Task: estimate the PET-OMat-S (machine-learned potential) result for Sn6Ge3PbSi2 (C2, No. 5).
Answer: G_VRH 26.22 GPa, E_VRH 65.24 GPa, max. Γ phonon freq. (computed cell) 312.1 cm⁻¹ and energy of mixing ΔE_mix (reference states: Sn2GeSi and Sn2GePb, both in space group P-4m2) 7.117 meV per atom

Experiment gives Mo2SBr2 (Cmcm) a band gap of 1.64 eV (single crystal, direct, freshly cleaved bulk crystal surface, p-type, scanning tunneling spectroscopy).
Task: estimate the r²SCAN+rVV10 result for Mo2SBr2 (Cmcm, No. 63).
Answer: calculated max. energy gap near EF 1.197 eV and calculated energy gap between occupied and unoccupied states 1.197 eV